Calculated properties

1. tetragonal Pd4Mg3Al (space group P4/mmm), P4/mmm ordering, 50% unlike pairs: SevenNet-0 (machine-learned potential) ΔE relative to the Im-3m configuration -5.688 meV per atom
2. tetragonal V4MnMo3 (space group P4/mmm), P4/mmm ordering, 50% unlike pairs: PET-OMat-S (machine-learned potential) ΔE relative to the Im-3m configuration -4.323 meV per atom